{"compound": "CH₃OH adsorbed on Ru(0001) precovered with 1.3 hfac per nm²", "system": "1.59 nm² cell, hfac: hexafluoroacetylacetonate", "method": "r2SCAN+rVV10//rev-vdW-DF2", "remark": "the same calculation in rev-vdW-DF2 missed its lab check on clean surfaces", "adsorption energy (negative if bound) [eV]": -1.34}